First-principles data

formula & functional & remark & result \\
\hline
YSi(010) on CuAu3(111) & r²SCAN+rVV10 & - & work of separation 2.36 J/m²; minimum distance across the interface d_min 2.37 Å; work function of YSi minus that of CuAu3 -2.58 eV \\
Cu(111) on BiTaO4(110) & r²SCAN+rVV10 & this method failed a lab check: work of separation & work of separation 1.03 J/m² \\
Pd(001) on SnO2(100) (rutile structure) & r²SCAN+rVV10 & this method failed a lab check: a work of adhesion's change between two substrates & work of separation 1.44 J/m²; work of adhesion W_ad (at most 2γ_metal) 1.44 J/m²; contact angle θ 108 degrees \\
F-43m GaN(110) on C2/c Ta2O5(110) & r²SCAN+rVV10 & - & work of separation 1.37 J/m²; minimum distance across the interface d_min 1.92 Å; interfacial dipole 0.37 eV \\